First-principles data

bare m-ZrO2(-111) surface, ordered monolayer of the carboxylic acid C12H24O3 (R-COOH → RCOO* + H*, R = 11-hydroxyundecyl, H* on a surface anion), surface density 2.25 molecules per nm², 1 in each cell
functional: rev-vdW-DF2
remark: this kind of calculation missed its lab check
monolayer thickness d between the uppermost atoms of the uncoated substrate and of the molecules, neglecting H: 7.5 Å